Within DFT (PBEsol), Pd diffusion along the Σ11 (113)[1-10] symmetric tilt grain boundary in fcc Ir (remark: the same calculation in r2SCAN missed its lab check) is found to have a Pd_Ir–V_Ir pair migration barrier along [1-10] of 1.44 eV and a Pd_Ir–V_Ir pair migration barrier along [33-2] of 2.61 eV.